formula & space group & method & remark & result \\
\hline
Li2MgZrSe3S & Pm & DFT (PBEsol) & - & hole mass (harmonic mean over directions) 0.503 m_e; shear modulus (Hill average) 31.44 GPa; Young's modulus (Hill average) 77.97 GPa; highest zone-centre vibration of the computed cell 332.7 cm⁻¹; energy of mixing from Li2MgZrSe4 and Li2MgZrS4 in the P2/m structure 10.10 meV/atom; Poisson's ratio (Hill average) 0.240 \\
orthorhombic Rb$_{2}$TeSe$_{2}$ & #36 & DFT (r2SCAN) & - & hole mass (harmonic mean over directions) 1.063 m_e \\
monoclinic ordered WS$_{1.5}$Te$_{0.5}$ & #12 & r2SCAN-L & - & hole mass (harmonic mean over directions) 0.831 m_e \\
orthorhombic Cs$_{3}$RbPt$_{2}$Bi$_{4}$ & #38 & DFT (r2SCAN) & doubtful & hole mass (harmonic mean over directions) 1.087 m_e \\